Task: estimate the hybrid DFT (HSE06) result for an AgAlS2(101)/ZnGeP2(101) stack, lattice match 3 (remark: this method missed its lab check).
Answer: valence band step from the substrate to the film -0.62 eV and conduction band step from the substrate to the film 0.70 eV

Task: estimate the r²SCAN with HSE06 band edges result for the interface between W3Nb and a-HfO2 (remark: a learned potential made the glass; doubtful).
Answer: Schottky barrier Φ_p 4.094 eV

Q: What does DFT (r2SCAN) give for GaN with an a-Ho2O3 overlayer (remark: a learned potential made the glass)?
A: The dielectric film density is 8.359 g/cc and the insulator ε_∞ is 3.783.

Q: What does r²SCAN+rVV10 give for P63/mmc Ti2AlC(0001) on I4/mcm RbN3(001)?
A: The shortest nearest-neighbor distance across the interface is 1.91 Å and the interface dipole barrier is 1.15 eV.

Task: estimate the r²SCAN with HSE06 band edges result for the interface between PtTe and 6H-SiC(0001) (remark: this method failed its lab check).
Answer: Schottky barrier Φ_n 0.77 eV and Schottky barrier Φ_p 2.14 eV

Task: estimate the DFT (r2SCAN) result for the interface between Pt2Sn3 and SiGe(110).
Answer: interface energy per unit area 0.60 J m⁻²

Q: What does HSE06 with spin–orbit coupling give for In0.6875Ga0.3125As/Al0.6875Ga0.3125As0.3125Sb0.6875 on InAs0.4375P0.5625(110)?
A: The conduction band step from the first layer to the second layer is 1.226 eV, the valence band step from the second layer to the first layer is -0.220 eV, the theoretical band gap E_g of the first layer is 0.412 eV and the theoretical band gap E_g of the second layer is 1.418 eV.

Task: estimate the a dielectric-dependent hybrid with spin–orbit coupling result for the interface of Sr0.5Ca0.5Hf0.75Sn0.25O3 with SrSnO3, pseudomorphic on AgTa0.5Nb0.5O3(001) (remark: this method failed a lab check: barrier for electrons).
Answer: conduction band step from the first layer to the second layer -2.571 eV